Calculated properties

Si₂As₂O (Cmc2₁, No. 36)
functional: HSE06@PBE
theoretical minimum vertical band gap: 2.042 eV

ordered Sc₀.₅In₀.₅N (C2/m, No. 12)
functional: r²SCAN
theoretical minimum vertical band gap: 1.881 eV

ordered Ge₀.₅Si₀.₅O₂ (Cmmm, No. 65)
functional: mBJ
theoretical minimum vertical band gap: 4.635 eV

tetragonal zirconium(IV) oxide, -2.25% uniaxial strain along [110]
functional: GW (G0W0@PBE)
theoretical minimum vertical band gap: 5.592 eV
experiment: ZrO2 (tetragonal, P42/nmc): smallest direct gap 5.87 eV (film, nanostructure, 5 nm layers in Al2O3 nanolaminate, Al2O3 absorption subtracted, optical transmission and reflection)

ordered Sn₀.₇₅Si₀.₂₅O₂ (C2/m, No. 12), +1% biaxial strain in the (001) plane
functional: PBEsol
theoretical minimum vertical band gap: 1.142 eV

B2NP (P-6m2)
functional: PBE+D3(BJ)
theoretical minimum vertical band gap: 0.441 eV

ordered Sn₀.₂₅Si₀.₇₅ (R3m, No. 160), -3% uniaxial strain along [0001]
functional: PBEsol0
theoretical minimum vertical band gap: 1.441 eV

WSeS, sheet
functional: PBE
theoretical minimum vertical band gap: 1.696 eV

gallium monophosphide
functional: HSE06@PBE
theoretical minimum vertical band gap: 2.450 eV
experiment: smallest direct gap 2.78 eV (zincblende, 300 K)

ordered CdS₀.₅Te₀.₅ (Cm, No. 8), +1% biaxial strain in the (010) plane
functional: optB88-vdW
remark: doubtful: the gap is so narrow that the bands may be crossed or inverted
theoretical minimum vertical band gap: 0.061 eV

ordered PbTi₀.₅Hf₀.₅O₃ (Pmm2, No. 25)
functional: r²SCAN
theoretical minimum vertical band gap: 2.794 eV

ordered Mg₀.₅Zn₀.₅SnO₂ (P4mm, No. 99)
functional: LDA
theoretical minimum vertical band gap: 1.498 eV